Task: estimate the GFN1-xTB (tight binding) result for C5 Ge1 Si2 (Cm, No. 8) (+2% uniaxial strain parallel to [100]).
Answer: theoretical band gap 2.03 eV

Q: What does r²SCAN give for Al1 O6 Sc2 Y1 (R3, No. 146)?
A: The theoretical band gap is 5.08 eV.